Calculated properties

| Compound | Space group | System | Theory | Result |
|---|---|---|---|---|
| beta′-Mg9Si5 | - | gold-on-magnesium substitution (Au_{Mg}) (4-fold site), 1 of 18 replaced | HSE12 | density of states within about 0.4 eV of the Fermi level 0.178 states/eV per atom |
| orthorhombic Fe5Co3B8 | No. 25 | - | GGA-PBEsol | density of states within about 0.4 eV of the Fermi level 0.714 states/eV per atom; spin polarisation near the Fermi level -29.98 %; largest spin moment on one atom 1.201 μB |